Computed values

## bare m-HfO2(-111) surface, C atom (in C3H7O; bonded to 3 H and C; one of 2 alike) of the adsorbed product of the step Ti(OiPr)4 → Ti(OiPr)3* + OiPr*, 0.76 nm⁻² coverage
r2SCAN on r2SCAN+rVV10 geometries results
remark: the product may have lower forms
Bader charge of C (ground state): 0.00 e
Bader charge of C (with the core hole, counting its charge): -1.10 e
adsorbate's gain of Bader electrons with the core hole (which overstates the charge transfer): 0.14
range of the initial-state C 1s shifts over the like atoms (highest less lowest): 0.29 eV